Q: What does HSE give for the O interstitial at SiO2/4H-SiC interfaces on the two polar faces (SiO2/4H-SiC(000-1) C-face interface 2, 3.9 Å into the amorphous SiO2, neighbours 2 Si at q = 0 and 2 Si at q = -2) (remark: one site in one model; its rebonding leaves an atom further out short of a bond; the defect moves or rebonds away from this site)?
A: The net spin moment of the cell at charge -1 is 1 μ_B, the closest-neighbor bond length of the O atom, to Si, charge state -1 is 1.577 angstrom, the partial charge of the oxygen atom from intrinsic atomic orbitals, charge state -1 is -0.93 e and the maximum Hirshfeld spin moment on a single atom (C), charge state -1 is 0.60 μ_B.